DFT results

compound	case	theory	result
Sc-doped rocksalt ZnO with Sc on 12.5% of cation sites and charge-compensating cation vacancies on 6.25%	fully relaxed, single Zn39Sc6O48 SQS	r²SCAN+rVV10	effective coordination number of Sc 5.9; mean interatomic distance from Sc to its bonded neighbors 2.107 Å; effective coordination number of Zn 5.7; mean interatomic distance from Zn to its bonded neighbors 2.116 Å; effective coordination number of O 5.5; mean interatomic distance from O to its bonded neighbors 2.117 Å
tetragonal (P42/nmc) ZrO2 with Sc on 12.5% of the cation sites and compensating vacancies on 3.12% of the O sites	clamped to the polar phase's (111) plane at 0% biaxial strain, in its own lowest orientation, one quasi-random Zr28Sc4O62 cell	r²SCAN+rVV10	effective coordination number of Sc 6.3; mean interatomic distance from Sc to its bonded neighbors 2.155 Å; effective coordination number of Zr 6.8; mean interatomic distance from Zr to its bonded neighbors 2.158 Å; effective coordination number of O 3.5; mean interatomic distance from O to its bonded neighbors 2.158 Å